DFT results

splitting of surface-bound NbF5 into adsorbed NbF4 and one fluorine adatom on the silicon-terminated (10-12) face of NbSi2 precovered with 5.2 iodine atoms per square nanometer, 1.53 nm² surface supercell by rev-vdW-DF2 (remark: the saddle is mainly another motion than the bond's breaking) => Nb-F distance in the transition state (breaking bond) 3.86 Å, magnitude of the transition state's imaginary frequency (rigid slab) 38 cm-1, net Bader charge on the adsorbate in the transition state -0.62 e, zero-point correction to the forward barrier -0.01 eV